Simulation summary

HSE06 run on w-aluminum nitride, nitrogen-zirconium pair (Nᵢ–Zr(Al)), charge +1, spin 1/2, about C1 symmetry, nucleus: Al with 4 N at 1.86 to 1.91 Å, 2.42 Å from the atom with the most spin (remark: the isotropic part lacks core polarization) finished: ²⁷Al isotropic hyperfine coupling constant = 37.3 MHz, axial part b of the aluminum-27 hyperfine interaction (A∥ = A_iso + 2b) = 5.51 MHz
r²SCAN on HSE06 geometries run on α-alumina, yttrium-lanthanum pair (Y(Al)–La(Al)), charge -1, spin 1/2, about C1 symmetry, nucleus: Al with 6 O at 1.78 to 2.06 Å, 4.89 Å from the atom with the most spin (remark: the isotropic part lacks core polarization) finished: ²⁷Al isotropic hyperfine coupling constant = 46.8 MHz, axial part b of the aluminum-27 hyperfine interaction (A∥ = A_iso + 2b) = 1.62 MHz